* dissociation of adsorbed AlH(CH3)2I into Al(CH3)2I* and H* on Al-terminated θ-CuAl2(001): rev-vdW-DF2 Al-H distance in the transition state (breaking bond) 2.49 Å, magnitude of the transition state's imaginary frequency (rigid slab) 20 cm-1, net Bader charge on the adsorbate in the transition state -0.95 e, zero-point correction to the forward barrier -0.04 eV